{"formula": "Y3Ca3Si4", "sg": "Amm2", "xc": "r2SCAN", "mean atoms-in-molecules (AIM) charge on Ca [e]": 1.25, "mean atoms-in-molecules (AIM) charge on Y [e]": 1.36, "mean atoms-in-molecules (AIM) charge on Si [e]": -1.83}
{"formula": "HgTlO", "sg": "C2/m", "xc": "r2SCAN+rVV10", "mean atoms-in-molecules (AIM) charge on Tl [e]": 0.68, "mean atoms-in-molecules (AIM) charge on Hg [e]": 0.40, "mean atoms-in-molecules (AIM) charge on O [e]": -1.08}